Computed values

When a surface O atom (bonded to 3 Hf, and to Ti of the adsorbate; 1.3 Å below the adsorbate-free surface's top heavy atom) beside intact adsorbed Ti(OMe)4 on hydroxyl-covered monoclinic HfO2(-111) with OH densities of 2.3 nm⁻² (terminal) and 2.3 nm⁻² (bridging) (areal coverage of 0.76 per square nanometer) is calculated with r2SCAN+rVV10 (remark: a bond of the surface opens), the shortest O-Hf bond distance is 2.23 Å, the maximum O–Hf bond length is 2.29 Å and the oxygen–titanium bond distance to the adsorbate is 1.93 Å.